Simulation summary

Formula	System	Functional	Remark	Frequency of resonant phonon scattering [THz]
beta-silicon carbide	W substitutional on Si (W<sub>Si</sub>), charge state +2	PBEsol (partly with r²SCAN force constants) + T-matrix	not checked against measurements; the defect's scattering is probably a little low; a weak resonance can come from the cell's size; from a small supercell, whose images affect the defect strongly	3.9